First-principles data

Task: estimate the r²SCAN+rVV10 result for complex of Nb_Mo and a nearby H adatom in unsupported monolayer 2H-MoS2 (remark: the same atoms are lower as another defect; not checked against measurements).
Answer: formation energy when neutral (from bcc Nb, H2 gas and bcc Mo) -0.30 eV

Task: estimate the r2SCAN meta-GGA result for an O atom (bonded to 1 In and 3 Zn; 2.59 Å from the defect) at interstitial H (charge -1; as a hydroxyl; nearest metals Zn at 2.3 Å, Zn at 2.4 Å, Zn at 2.4 Å, Zn at 2.5 Å and In at 2.8 Å) in amorphous In-Zn oxide (In:Zn = 1:5) (remark: such values missed their lab check; a learned potential made the glass; it may ionize in a larger cell; metals trap two of the electrons, and in HSE06 such forms are almost never as stable as charge +1).
Answer: C_Q(¹⁷O) -1.86 MHz and electric field gradient asymmetry parameter 0.28

Q: What does optB88-vdW//r²SCAN+rVV10 give for the reaction [C6H6N]* + MoO2Cl2 → Cl* + [C6H6N]MoO2Cl at a full inhibitor layer of aniline (bound by aniline + OH* → C6H6N* + H2O; 2.7 per nm²), less one molecule per cell, on amorphous TiO2 surface with an OH density of 4.1 nm⁻² (surface cell area 1.46 nm²) (remark: not checked against measurements; a higher saddle may lie on the way; an unconfirmed saddle; one patch of a glass that a learned potential made)?
A: The apparent barrier (transition state vs. separated reactants) is -0.82 eV and the activation barrier relative to the adsorbed state is 0.63 eV.

Task: estimate the LAK ΔSCF on r²SCAN geometries result for an O atom (neighbours Zn at 2.13 Å (which has 4 O), In at 2.16 Å (5 O), In at 2.16 Å (4 O), In at 2.28 Å (5 O); 2.83 Å from the defect) at an O vacancy (charge +2; the missing O was bonded to 3 In; nearest metals In at 2.2 Å, In at 2.3 Å, In at 2.4 Å, Zn at 2.8 Å and Ga at 3.4 Å) in a-InGaZnO4 (cooling rate 3 K/ps) (remark: not checked against measurements; a learned potential made the glass; includes a lasting rearrangement of the glass; without the cell's charged background, about 0.2 eV higher per unit of positive charge).
Answer: O 1s core-level shift (CLS) from the mean O binding energy in the pristine film 0.75 eV

Task: estimate the transition-state theory on r²SCAN+rVV10 result for the reaction O-Hf(NEt2)3* → O-Hf(NEt2)(NEtCHMe)* + HNEt2 (hydrogen transfer between ligands; following O-H* + Hf(NEt2)4 → O-Hf(NEt2)3* + HNEt2; the grafted Hf is bonded to one O and one OH of the surface) on hydroxylated α-cristobalite SiO2(101) with 4.9 single silanols per nm² (1.63 nm² supercell) (remark: not checked against measurements; the products lie above the transition state).
Answer: log10 of the rate constant in s⁻¹ at 100 °C -5.9, log10 of the rate constant in s⁻¹ at 200 °C -1.9, log10 of the rate constant in s⁻¹ at 300 °C 0.7 and log10 of the rate constant in s⁻¹ at 400 °C 2.5

Q: What does rev-vdW-DF2//r²SCAN+rVV10 give for the etch step *IrO2 + *O → IrO3(g) (the Ir is an adatom, and takes O from the terrace) on Ir(111) + 3.9 O nm⁻² (terrace) (1.02 nm² supercell) (remark: not checked against measurements; the open-shell product is less sure)?
A: The net reaction energy after product desorption is 3.35 eV and the energy of the desorbed gaseous product relative to its adsorbed state is 2.49 eV.

Task: estimate the harmonic transition-state theory on r²SCAN+rVV10//rev-vdW-DF2 result for the reaction TiCp2* → Ti(cyclo[CCHCHCHCH])(Cp)* + H* on Al-terminated Al3Ti(110) (remark: the same calculation in rev-vdW-DF2 missed its lab check on barriers; a bond is so stretched that an adsorbate may be little more than its pieces; the barrier may be too low, as DFT didn't follow the whole path).
Answer: log10 kf(200 °C) in s⁻¹ 5.7, log10 kf(300 °C) in s⁻¹ 6.9 and log10 kf(400 °C) in s⁻¹ 7.8

Task: estimate the r2SCAN meta-GGA result for β-phase Ga2O3 (C2/m) at a doping level of 1.6×10²¹ cm⁻³ (Sn substituting for 4.17% of the Ga atoms) (charge-neutral periodic doping, site bonded to 6 oxygen atoms, cell fixed to the undoped r2SCAN lattice, dopant site symmetry m, no spin-orbit interaction) (remark: not checked against measurements).
Answer: Fermi level referenced to the CBM in the charged, jellium-compensated undoped cell with as many conduction electrons 1.364 eV